compound & symmetry & case & functional & result \\
\hline
Ti4O5N2 & P-1 & temperature: 300 & Boltzmann equation in r2SCAN & mean phonon thermal conductivity at 300 K calculated with the r2SCAN functional 3.32 W/m-K; lattice thermal conductivity along the least conductive direction at 300 K (BTE, r2SCAN) 2.90 W/m-K; highest-to-lowest directional ratio of lattice thermal conductivity κ$_l$ at 300 K obtained by solving the BTE with r2SCAN force constants 1.31; r2SCAN average phonon linewidth-to-frequency ratio at 300 K 5.3 %; off-diagonal share of the lattice thermal conductivity at 300 K from r2SCAN Boltzmann transport 32.84 % \\
IrPS & Pmn2$_1$ & temperature: 300 & Boltzmann equation in r2SCAN & mean phonon thermal conductivity at 300 K calculated with the r2SCAN functional 55.3 W/m-K; lattice thermal conductivity along the least conductive direction at 300 K (BTE, r2SCAN) 39.43 W/m-K; highest-to-lowest directional ratio of lattice thermal conductivity κ$_l$ at 300 K obtained by solving the BTE with r2SCAN force constants 1.87; mean fractional phonon linewidth at T = 300 K from r²SCAN Boltzmann transport calculations 0.24 %; off-diagonal share of the lattice thermal conductivity at 300 K from r2SCAN Boltzmann transport 0.05 % \\
RhSc$_3$O$_6$ & R$\bar{3}$ & temperature: 300 & Boltzmann equation in r2SCAN & mean phonon thermal conductivity at 300 K calculated with the r2SCAN functional 16.3 W/m-K; lattice thermal conductivity along the least conductive direction at 300 K (BTE, r2SCAN) 15.63 W/m-K; highest-to-lowest directional ratio of lattice thermal conductivity κ$_l$ at 300 K obtained by solving the BTE with r2SCAN force constants 1.07; mean fractional phonon linewidth at T = 300 K from r²SCAN Boltzmann transport calculations 0.99 %; off-diagonal share of the lattice thermal conductivity at 300 K from r2SCAN Boltzmann transport 3.52 % \\
PdBeSe$_2$ & P4$_2$/mmc & temperature: 300 & Boltzmann equation in r2SCAN & mean phonon thermal conductivity at 300 K calculated with the r2SCAN functional 31.3 W/m-K; lattice thermal conductivity along the least conductive direction at 300 K (BTE, r2SCAN) 17.52 W/m-K; highest-to-lowest directional ratio of lattice thermal conductivity κ$_l$ at 300 K obtained by solving the BTE with r2SCAN force constants 2.18; mean fractional phonon linewidth at T = 300 K from r²SCAN Boltzmann transport calculations 0.36 %; off-diagonal share of the lattice thermal conductivity at 300 K from r2SCAN Boltzmann transport 0.34 % \\
BeMg$_2$Si$_3$P$_6$ & I$\bar{4}$2d & temperature: 300 & Boltzmann equation in r2SCAN & mean phonon thermal conductivity at 300 K calculated with the r2SCAN functional 22.3 W/m-K; lattice thermal conductivity along the least conductive direction at 300 K (BTE, r2SCAN) 19.44 W/m-K; highest-to-lowest directional ratio of lattice thermal conductivity κ$_l$ at 300 K obtained by solving the BTE with r2SCAN force constants 1.22; mean fractional phonon linewidth at T = 300 K from r²SCAN Boltzmann transport calculations 0.51 %; off-diagonal share of the lattice thermal conductivity at 300 K from r2SCAN Boltzmann transport 2.62 % \\
TaBiCa$_2$O$_6$ & P2$_1$ & temperature: 300 & Boltzmann equation in r2SCAN & mean phonon thermal conductivity at 300 K calculated with the r2SCAN functional 2.02 W/m-K; lattice thermal conductivity along the least conductive direction at 300 K (BTE, r2SCAN) 1.86 W/m-K; highest-to-lowest directional ratio of lattice thermal conductivity κ$_l$ at 300 K obtained by solving the BTE with r2SCAN force constants 1.18; r2SCAN average phonon linewidth-to-frequency ratio at 300 K 3.9 %; off-diagonal share of the lattice thermal conductivity at 300 K from r2SCAN Boltzmann transport 25.40 % \\
BeGeP2 & I-42d & temperature: 300 & Boltzmann equation in r2SCAN & mean phonon thermal conductivity at 300 K calculated with the r2SCAN functional 67.7 W/m-K; lattice thermal conductivity along the least conductive direction at 300 K (BTE, r2SCAN) 66.47 W/m-K; highest-to-lowest directional ratio of lattice thermal conductivity κ$_l$ at 300 K obtained by solving the BTE with r2SCAN force constants 1.05; mean fractional phonon linewidth at T = 300 K from r²SCAN Boltzmann transport calculations 0.21 %; off-diagonal share of the lattice thermal conductivity at 300 K from r2SCAN Boltzmann transport 0.39 % \\
Al$_2$Be$_2$O$_5$ & Pna2$_1$ & temperature: 300 & Boltzmann equation in r2SCAN & mean phonon thermal conductivity at 300 K calculated with the r2SCAN functional 19.8 W/m-K; lattice thermal conductivity along the least conductive direction at 300 K (BTE, r2SCAN) 14.66 W/m-K; highest-to-lowest directional ratio of lattice thermal conductivity κ$_l$ at 300 K obtained by solving the BTE with r2SCAN force constants 1.84; mean fractional phonon linewidth at T = 300 K from r²SCAN Boltzmann transport calculations 0.83 %; off-diagonal share of the lattice thermal conductivity at 300 K from r2SCAN Boltzmann transport 3.48 % \\
PbRbCsSi & I4$_1$/a & temperature: 300 & Boltzmann equation in r2SCAN & mean phonon thermal conductivity at 300 K calculated with the r2SCAN functional 0.24 W/m-K; lattice thermal conductivity along the least conductive direction at 300 K (BTE, r2SCAN) 0.23 W/m-K; highest-to-lowest directional ratio of lattice thermal conductivity κ$_l$ at 300 K obtained by solving the BTE with r2SCAN force constants 1.12; mean fractional phonon linewidth at T = 300 K from r²SCAN Boltzmann transport calculations 5.77 %; off-diagonal share of the lattice thermal conductivity at 300 K from r2SCAN Boltzmann transport 37.78 % \\
ZnGeN2 & Pmc21 & temperature: 300 & Boltzmann equation in r2SCAN & mean phonon thermal conductivity at 300 K calculated with the r2SCAN functional 72.5 W/m-K; lattice thermal conductivity along the least conductive direction at 300 K (BTE, r2SCAN) 59.91 W/m-K; highest-to-lowest directional ratio of lattice thermal conductivity κ$_l$ at 300 K obtained by solving the BTE with r2SCAN force constants 1.41; mean fractional phonon linewidth at T = 300 K from r²SCAN Boltzmann transport calculations 0.59 %; off-diagonal share of the lattice thermal conductivity at 300 K from r2SCAN Boltzmann transport 0.20 % \\
CaSiTeO$_6$ & P312 & temperature: 300 & Boltzmann equation in r2SCAN & mean phonon thermal conductivity at 300 K calculated with the r2SCAN functional 13.5 W/m-K; lattice thermal conductivity along the least conductive direction at 300 K (BTE, r2SCAN) 6.06 W/m-K; highest-to-lowest directional ratio of lattice thermal conductivity κ$_l$ at 300 K obtained by solving the BTE with r2SCAN force constants 2.84; mean fractional phonon linewidth at T = 300 K from r²SCAN Boltzmann transport calculations 0.86 %; off-diagonal share of the lattice thermal conductivity at 300 K from r2SCAN Boltzmann transport 1.24 % \\
Al$_2$SeO$_6$ & Pnnm & temperature: 300 & Boltzmann equation in r2SCAN & mean phonon thermal conductivity at 300 K calculated with the r2SCAN functional 27.1 W/m-K; lattice thermal conductivity along the least conductive direction at 300 K (BTE, r2SCAN) 22.65 W/m-K; highest-to-lowest directional ratio of lattice thermal conductivity κ$_l$ at 300 K obtained by solving the BTE with r2SCAN force constants 1.34; mean fractional phonon linewidth at T = 300 K from r²SCAN Boltzmann transport calculations 0.75 %; off-diagonal share of the lattice thermal conductivity at 300 K from r2SCAN Boltzmann transport 1.47 % \\